| compound | system | functional | remark | result |
|---|---|---|---|---|
| glassy Si4O5N2 | one H2O molecule, at one cell's lowest site, centred 2.66 Å from the nearest atom of the undisturbed glass, closest contact H to O 2.11 Å | PBE0-D3(BJ) on r2SCAN+rVV10 geometries | not checked against measurements; a learned potential made the glass; for the intact gas, which may also react with the glass | solution energy (from the free gas, negative if bound) -0.59 eV |
| one added water molecule (whole or as two hydroxyls) in amorphous In-Ga-Zn oxide (In:Ga:Zn = 2:1:3) | at a site beside a void where it rests at charge 0 as two hydroxyls, with O bonded to Zn at 2.16 Å, In at 2.19 Å, Zn at 2.29 Å, and O bonded to Zn at 2.02 Å, Zn at 2.16 Å, In at 2.16 Å | DD-PBE0 | a learned potential made the glass; not checked against measurements, and a related check on crystals missed; one site in one model | energy as two hydroxyls less that as the whole molecule -1.24 eV |